First-principles data

NiAs-type TiSe (P63/mmc), Ag substituting for Ti, 1 in 18
functional: r²SCAN
density of states within about 0.4 eV of the Fermi level: 0.736 states/eV per atom

calcium nickel silver germanide CaNiAgGe (P4/nmm, #129), Si dopant on a Ge site (Si$_{\mathrm{Ge}}$), site fraction 1/8
functional: LDA
density of states within about 0.4 eV of the Fermi level: 0.595 states/eV per atom

intermetallic Hf$_6$Ir$_5$Rh (P$\bar{1}$, #2)
functional: r²SCAN
density of states within about 0.4 eV of the Fermi level: 0.441 states/eV per atom

hafnium zirconium niobium nitride HfZr$_4$Nb$_2$N$_7$ (Cm, #8), neutral N vacancy (V$_{\mathrm{N}}$) (site 4 of 7), cell size N$_{atoms}$ = 42
functional: r2SCAN+SOC
density of states within about 0.4 eV of the Fermi level: 0.328 states/eV per atom

Mo3Al8 (C2/m), Au substituting for Al (site 4 of 4), 1 in 24
functional: TM
density of states within about 0.4 eV of the Fermi level: 0.327 states/eV per atom

intermetallic NiCu$_5$Al$_4$ (P3m1, #156)
functional: LDA
density of states within about 0.4 eV of the Fermi level: 0.495 states/eV per atom

tungsten molybdenum chromium carbide WMoCrC$_3$ (Amm2, #38)
functional: MS-B86bl
density of states within about 0.4 eV of the Fermi level: 0.251 states/eV per atom

Sn$_4$Ge$_{11}$Si (P3m1, #156), Sb dopant on a Sn site (Sb$_{\mathrm{Sn}}$) (site 3 of 4), site fraction 1/12
functional: HSE06
density of states within about 0.4 eV of the Fermi level: 0.160 states/eV per atom